Task: estimate the DFT-HSE06 result for substitutional Co on the Al site in sapphire (Al2O3) (charge +1, spin 1/2, about C3 symmetry, nucleus: O with 3 Al at 1.88 to 2.01 Å and 1 Co at 1.90 Å, 1.9 Å from the atom with the most spin, mean of 3 alike).
Answer: principal ¹⁷O hyperfine value (smallest in size) -3.02 MHz, principal ¹⁷O hyperfine value (middle in size) -9.33 MHz, principal ¹⁷O hyperfine value (largest in size) 12.5 MHz and core-polarization part of the isotropic ¹⁷O hyperfine coupling -3.98 MHz